Relaxed structures from a DFT study of the etch step (*O)SiCl3 + HCl(g) + H2O(g) → *OH + H2O(g) + SiCl4(g) (HCl breaking the last Si-O back bond, with H2O as the proton's relay; once the site has reacted with 2 HCl) on α-cristobalite SiO2(101) with 4.9 Cl per nm²

They can include metastable forms, forms that only their symmetry keeps from distorting, and reference structures, such as a clean host or a free molecule. Many lattices were held, and may come from another functional. Learned potentials proposed many of the starting structures, and made any amorphous part.

A slab (7 Cl, 11 H, 56 O and 31 Si atoms), relaxed in r2SCAN+rVV10 with the first 40 atoms held:
105
Lattice="12.8567 0 0 -2.0524 12.6918 0 0 0 25" pbc="T T F"
H 7.08 2.814 6
H 3.353 5.987 6
H -0.375 9.16 6
H 8.755 12.333 6
H 1.73 0.184 6.474
H 10.859 3.357 6.474
H 7.132 6.53 6.474
H 3.405 9.703 6.474
O 5.86 1.102 7.332
O 2.133 4.275 7.332
O 11.262 7.448 7.332
O 7.535 10.621 7.332
Si 6.589 2.542 7.355
Si 2.862 5.715 7.355
Si -0.866 8.888 7.355
Si 8.264 12.061 7.355
Si 2.254 0.295 7.843
O 9.267 0.518 7.774
Si 11.383 3.467 7.843
O 5.539 3.691 7.774
Si 7.656 6.64 7.843
O 1.812 6.864 7.774
Si 3.929 9.813 7.843
O 10.941 10.037 7.774
O 0 2.816 7.898
O 9.129 5.989 7.898
O 5.402 9.162 7.898
O 1.675 12.335 7.898
Si 5.232 0.017 8.345
O 2.383 1.84 8.29
Si 1.505 3.19 8.345
O 11.512 5.013 8.29
Si 10.634 6.363 8.345
O 7.785 8.186 8.29
Si 6.907 9.536 8.345
O 4.058 11.358 8.29
O 7.806 2.577 8.414
O 4.078 5.75 8.414
O 0.351 8.923 8.414
O 9.481 12.096 8.414
Si 9.104 1.719 8.845
Si 5.378 4.893 8.842
Si 1.649 8.065 8.84
Si 10.778 11.238 8.843
O 10.408 2.675 8.866
O 6.681 5.848 8.868
O 2.954 9.019 8.867
O -0.775 12.193 8.867
O 5.251 0.657 9.831
O 1.53 3.807 9.84
O 10.688 6.998 9.831
O 6.949 10.154 9.838
O 8.913 1.124 10.331
O 5.18 4.295 10.326
O 1.446 7.448 10.315
O 10.571 10.634 10.325
Si 4.683 0.403 11.324
Si 10.167 6.756 11.336
O 1.854 11.673 11.292
O 0.252 2.153 11.412
Si 1.011 3.578 11.35
O 9.386 5.344 11.359
O 5.666 8.484 11.362
Si 6.445 9.898 11.354
O 3.681 1.601 11.727
Si 9.557 1.328 11.8
O 7.298 3.793 11.835
Si 5.825 4.465 11.797
O -0.013 4.758 11.752
O 3.567 6.963 11.821
Si 2.101 7.641 11.779
O 9.142 7.924 11.752
O -0.176 10.113 11.827
Si -1.633 10.806 11.794
O 11.003 0.614 11.869
O 5.47 11.083 11.865
O 9.739 2.897 12.137
O 2.262 9.21 12.129
O 5.978 6.023 12.197
O -1.477 12.369 12.173
Si 12.505 0.985 12.345
Si 8.794 4.189 12.306
Si 5.056 7.341 12.318
Si 1.322 10.511 12.275
H 6.008 11.796 12.29
O 5.859 0.36 12.44
O 2.249 3.655 12.385
O 11.391 6.803 12.385
O 7.691 9.945 12.379
H 4.248 12.178 12.392
Si 3.539 2.786 12.819
O 4.859 3.712 12.841
Si -0.164 5.958 12.827
O 1.136 6.911 12.841
Si 8.982 9.109 12.838
O 8.582 0.609 12.889
H 7.662 0.933 12.913
O 10.273 10.07 12.863
Cl 8.766 4.772 14.239
Cl 5.016 7.982 14.235
Cl 1.352 11.128 14.199
Cl 12.483 1.568 14.278
Cl 3.281 2.068 14.681
Cl -0.404 5.242 14.694
Cl 8.737 8.382 14.7
